Calculated properties

Heusler Fe2SiTi | DFT (r2SCAN) | cell volume per atom 11.2 Å³ per atom
tetragonal Al3Fe4 (space group I4/mmm), (001) surface plane, 9.8 Å film | hybrid DFT (HSE06) (remark: doubtful) | E_vac − E_F 3.70 eV
trigonal Sn5Te7 (space group P-3m1) | DFT (r2SCAN) | N(E) within ~0.4 eV of E_F 0.477 states/eV per atom
Ca3PdZn8 (space group C2/m), (100) surface, 8.7 Å film | MACE-MPA-0 (machine-learned potential) | surface formation energy 0.76 J/m²
SrCoIrGe2 (space group F222) | DFT (r2SCAN) | unit-cell edge length a 5.800 Å | b-axis length 5.801 Å | length of lattice vector c 10.91 Å | density 8.757 g/cm³ | mean distance to the closest neighbouring atom 2.574 Å | mean bond length at the Co site for 4-fold coordination 2.404 Å
cubic CuInRhZr (space group F-43m), (110) surface plane, 4.5 Å film | DFT (PBEsol) | E_vac − E_F 4.07 eV
monoclinic Al8Ni3 (space group C2/m) | r²SCAN+rVV10 | N(E) within ~0.4 eV of E_F 0.461 states/eV per atom
orthorhombic BaO4PbV (space group Cmcm) | hybrid DFT (HSE06) (remark: doubtful: it includes the strain energy of another functional's geometry) | formation energy referenced to the I4/mmm phases of Ba2VO4 and Pb2VO4 15.91 meV/atom
rhombohedral As3Cd2KMg2 (space group R-3m), (11-20) surface plane, 4.4 Å film | HISS | calculated direct band gap 2.133 eV
Y6AsPSb4 (space group Cmmm) | AM05 (remark: doubtful: it includes the strain energy of another functional's geometry) | formation energy referenced to the I4/mmm phases of Y3PSb2 and Y3AsSb2 0.842 meV/atom
Na2TlPO4 (space group I-42m), (100) surface, 8.4 Å film | hybrid DFT (HSE06) | calculated direct band gap 3.200 eV
orthorhombic CGe7Si8 (space group Pmm2), Sb-on-Si substitution (site 4 of 6), 1 in 16 | DFT (PBEsol) | N(E) within ~0.4 eV of E_F 0.108 states/eV per atom
rhombohedral scandium(III) sulfide (space group R-3c), Co-on-Sc substitution, 1 in 16 | hybrid DFT (HSE06) | unit-cell edge length a 6.411 Å | length of lattice vector c 17.42 Å | ⟨d⟩ from the doped site to its 6 NNs 2.380 Å | volume change per atom -2.083 %
monoclinic Al4GaInP2Sb4 (space group Cm) | MS-PBEl | electron effective mass 0.20 m₀
tetragonal InPt2Y2 (space group P4/mbm), (100) surface plane, 15.4 Å film | hybrid DFT (HSE06) | E_vac − E_F 3.23 eV
K2Li2SnTe4, (110) slab, about 9 Å thick (on the ordered crystal's own axes), with Se for the outermost Te | DFT (PBEsol) | mean distance to the closest neighbouring atom 2.819 Å | thickness between the outermost atoms 7.239 Å | nearest-neighbour distance from a substitution site to the rest of the slab 2.515 Å